First-principles data

Within DFT (PBE), GaAl2Sb3 (P3m1) (+2.4% biaxial strain in the (10-10) plane) is found to have an energy relative to the unstrained cell of 10.43 meV/atom and a mean in-plane stress, positive in tension of 2.217 GPa. Within CHGNet 0.3.0 (machine-learned potential), double perovskite MgLa2TiO6 (+0.8% uniaxial strain along [100]) is found to have an energy relative to the unstrained cell of 0.422 meV/atom and a uniaxial stress, positive in tension of 1.315 GPa. sphalerite-type CdSe (+1.5% shear strain between [001] and [110]) was studied in DFT (PBEsol), where its energy relative to the unstrained cell equals 0.444 meV/atom and its shear stress equals 0.335 GPa. Within PET-OMat-S (machine-learned potential), ZrSiO4 (Imm2) (+3.6% shear strain between [100] and [001]) is found to have an energy relative to the unstrained cell of 1.612 meV/atom and a shear stress of 0.612 GPa. SrBaZr2O6 (P4/mmm) (+0.75% uniaxial strain along [100]) was studied in PET-OMAD-S+D3(BJ) (machine-learned potential), where its energy relative to the unstrained cell equals 0.730 meV/atom and its uniaxial stress, positive in tension equals 2.192 GPa. A two-dimensional crystal of Nb2MoWS8 (-1% biaxial strain in its plane) was studied in PET-OMat-S (machine-learned potential), where its energy relative to the unstrained cell equals 2.864 meV/atom and its mean in-plane stress, positive in tension equals -1.496 N/m. WRuIr2O8 (Pmmm) (-4.5% biaxial strain in the (001) plane) was studied in SevenNet-l3i5 (machine-learned potential), where its energy relative to the unstrained cell equals 86.05 meV/atom and its mean in-plane stress, positive in tension equals -30.61 GPa. Within SevenNet-l3i5 (machine-learned potential), wurtzite CuCl (+0.5% biaxial strain in the (0001) plane) is found to have an energy relative to the unstrained cell of 0.195 meV/atom and a mean in-plane stress, positive in tension of 0.320 GPa. Within r²SCAN+D3(BJ), WZrS3Se (P3m1) (+1.2% biaxial strain in the (0001) plane) is found to have an energy relative to the unstrained cell of 4.227 meV/atom and a mean in-plane stress, positive in tension of 2.718 GPa. Within DFT (PBEsol), V2HfTa2C5 (Immm) (+0.8% biaxial strain in the (010) plane) is found to have an energy relative to the unstrained cell of 2.740 meV/atom and a mean in-plane stress, positive in tension of 5.800 GPa. ScTlS2 (P6_3/mmc) (+1% biaxial strain in the (10-10) plane) was studied in DFT (PBEsol), where its energy relative to the unstrained cell equals 1.587 meV/atom and its mean in-plane stress, positive in tension equals 1.131 GPa. Within DFT (PBEsol), Hg8S5Se3 (P3m1) (+1.6% uniaxial strain along [0001]) is found to have an energy relative to the unstrained cell of 1.337 meV/atom and a uniaxial stress, positive in tension of 1.031 GPa. SnGeO4 (Cmmm) (+3% uniaxial strain along [100]) was studied in DFT (PBEsol), where its energy relative to the unstrained cell equals 9.433 meV/atom and its uniaxial stress, positive in tension equals 9.485 GPa. Sn2GeSiO8 (C2) (+1.5% uniaxial strain along [100]) was studied in RPBE, where its energy relative to the unstrained cell equals 0.208 meV/atom and its uniaxial stress, positive in tension equals 0.263 GPa. Fe2Co2PtNi (P4mm) (-2.4% biaxial strain in the (001) plane) was studied in MACE-MPA-0 (machine-learned potential), where its energy relative to the unstrained cell equals 4.484 meV/atom and its mean in-plane stress, positive in tension equals -2.242 GPa. CoFe (P-6m2) (+6.75% shear strain between [0001] and [11-20]) was studied in PET-OMat-S (machine-learned potential) (remark: not the ground state), where its energy relative to the unstrained cell equals 15.71 meV/atom and its shear stress equals 6.150 GPa. Within r2SCAN meta-GGA, marcasite-type OsP2 (-2% uniaxial strain along [100]) is found to have an energy relative to the unstrained cell of 6.967 meV/atom and a uniaxial stress, positive in tension of -7.492 GPa. rutile SnO2 (P42/mnm) (+1.2% shear strain between [001] and [100]) was studied in DFT-LDA, where its energy relative to the unstrained cell equals 0.490 meV/atom and its shear stress equals 1.128 GPa. Al2PAs (R3m) (+1.5% uniaxial strain along [0001]) was studied in PET-OMAD-S (machine-learned potential), where its energy relative to the unstrained cell equals 1.933 meV/atom and its uniaxial stress, positive in tension equals 1.892 GPa. Within PET-MAD-S 1.6 (machine-learned potential), NbWMoSi6 (Fmm2) (+1.6% biaxial strain in the (001) plane, other dimensions held) is found to have an energy relative to the unstrained cell of 10.50 meV/atom and a mean in-plane stress, positive in tension of 7.364 GPa. Within DFT (PBEsol), Li2BiNbO6 (R3) (+1% uniaxial strain along [0001]) is found to have an energy relative to the unstrained cell of 0.513 meV/atom and a uniaxial stress, positive in tension of 1.781 GPa. 2H-LiNbS2 (P63/mmc) (-3.6% uniaxial strain along [11-20], other dimensions held) was studied in CHGNet 0.3.0 (machine-learned potential), where its energy relative to the unstrained cell equals 7.404 meV/atom and its uniaxial stress, positive in tension equals -4.468 GPa. Within PET-OMat-S (machine-learned potential), β-Ag2Te (P2_1/c) (+1.6% biaxial strain in the (010) plane) is found to have an energy relative to the unstrained cell of 3.015 meV/atom and a mean in-plane stress, positive in tension of 1.244 GPa. TaW4C5 (P-6m2) (+4.5% biaxial strain in the (0001) plane) was studied in SevenNet-l3i5 (machine-learned potential), where its energy relative to the unstrained cell equals 86.68 meV/atom and its mean in-plane stress, positive in tension equals 25.89 GPa.